Q: What does PBE+D3(BJ) give for P substituting for Se (site 1 of 3) in SnPt2Se6 (space group P-3m1) (1 in 24)?
A: The substitution energy is 0.39 eV.

Task: estimate the PET-OMAD-S (machine-learned potential) result for a Cl atom occupying a Te lattice site (site 2 of 6) in rhombohedral InSb3Te6 (space group R3m) (sublattice concentration 1/24) (remark: doubtful: it includes the strain energy of another functional's geometry).
Answer: substitution energy -0.59 eV

Task: estimate the LDA result for an As atom occupying a S lattice site (site 3 of 3) in trigonal ordered WS1.5Te0.5 (space group P3m1) (sublattice concentration 1/12) (remark: doubtful: it includes the strain energy of another functional's geometry).
Answer: substitution energy 1.77 eV

Task: estimate the MACE-MPA-0 (machine-learned potential) result for a Co atom occupying a Ni lattice site in orthorhombic FeNiB2 (space group Amm2) (sublattice concentration 1/6).
Answer: substitution energy -0.36 eV

Task: estimate the r2SCAN+D4 result for a Zn atom occupying an Au lattice site in cubic RbAu (space group Pm-3m) (sublattice concentration 1/16) (remark: doubtful).
Answer: substitution energy 1.03 eV

Q: What does SevenNet-l3i5 (machine-learned potential) give for a B atom occupying a C lattice site in monoclinic Hf5C2N3 (space group C2/m) (sublattice concentration 1/6)?
A: The substitution energy is 0.98 eV.

Q: What does r²SCAN give for Hf substituting for Sc in YSc2InN4 (space group I4/mmm) (1 in 8) (remark: doubtful)?
A: The substitution energy is 0.34 eV.

Task: estimate the GGA-PBEsol result for a C atom occupying a B lattice site (site 1 of 2) in hexagonal Rh6B2Sn5 (space group P-62m) (sublattice concentration 1/4).
Answer: substitution energy 1.65 eV

Q: What does GGA-PBEsol give for a Ta atom occupying a Nb lattice site (6-fold site) in tetragonal Nb3B2 (space group P4/mbm) (sublattice concentration 1/18)?
A: The substitution energy is -0.01 eV.

Task: estimate the GGA-PBE result for a Cd atom occupying an Al lattice site (next to 2 As and 2 P) in orthorhombic Al3PAs2 (space group Imm2) (sublattice concentration 1/15).
Answer: substitution energy 1.59 eV

Task: estimate the GGA-PBEsol result for a Ni atom occupying an Ir lattice site in C15 YIr2 (sublattice concentration 1/16).
Answer: substitution energy 0.23 eV

Q: What does PET-OMAD-S (machine-learned potential) give for Hg substituting for In (site 4 of 4) in In4GaAs5 (space group Cm) (1 in 12)?
A: The substitution energy is 1.01 eV.

Q: What does GGA-PBEsol give for a Ga atom occupying an Al lattice site (4-fold site) in theta-Al2O3 (sublattice concentration 1/12) (remark: doubtful: it includes the strain energy of another functional's geometry)?
A: The substitution energy is 2.79 eV.

Task: estimate the PET-OMat-S (machine-learned potential) result for a Pb atom occupying an Al lattice site in rhombohedral AgAlTe2 (space group R3m) (sublattice concentration 1/7).
Answer: substitution energy -0.16 eV

Q: What does GGA-PBEsol give for Hf substituting for Nb in Ti5NbN6 (space group P-3m1) (1 in 4) (remark: doubtful: two programs disagree under PBEsol)?
A: The substitution energy is -1.32 eV.

Task: estimate the GGA-PBE result for a P atom occupying an O lattice site (site 2 of 5) in rhombohedral La5YO9 (space group R3) (sublattice concentration 1/18).
Answer: substitution energy 7.55 eV

Q: What does PET-OMat-S (machine-learned potential) give for Ta substituting for Zr in Hf3ZrO8 (space group P-4m2) (1 in 4)?
A: The substitution energy is 2.15 eV.

Q: What does optB88-vdW give for a Cd atom occupying an Al lattice site (site 2 of 3) in monoclinic ordered BeAl1.5Ga0.5O4 (space group Pm) (sublattice concentration 1/9) (remark: doubtful: it includes the strain energy of another functional's geometry)?
A: The substitution energy is 7.70 eV.

Task: estimate the rVV10 result for an As atom occupying a S lattice site (next to 2 Si) in tetragonal ordered Sn0.5Si0.5S2 (space group P-4m2) (sublattice concentration 1/16) (remark: doubtful).
Answer: substitution energy 1.56 eV

Task: estimate the GGA-PBEsol result for a Co atom occupying a Mn lattice site in Mn2AlB2 MAB phase (sublattice concentration 1/10).
Answer: substitution energy 0.45 eV

Q: What does GGA-PBE give for a Sn atom occupying a Sb lattice site in rhombohedral ordered AlP0.5Sb0.5 (space group R3m) (sublattice concentration 1/7)?
A: The substitution energy is 1.15 eV.

Task: estimate the GGA-PBE result for Ge substituting for In in CuPt-ordered InGaAs2 (space group R3m) (1 in 7).
Answer: substitution energy 0.79 eV

Q: What does PET-OMat-S (machine-learned potential) give for a Sb atom occupying a Ge lattice site in monoclinic GeSi2O6 (space group C2) (sublattice concentration 1/4)?
A: The substitution energy is 2.52 eV.

Task: estimate the GGA-PBE result for a Si atom occupying a Ge lattice site (site 2 of 2) in tetragonal ordered Hf0.5Zr0.5GeO4 (space group I-4) (sublattice concentration 1/4) (remark: doubtful).
Answer: substitution energy -2.99 eV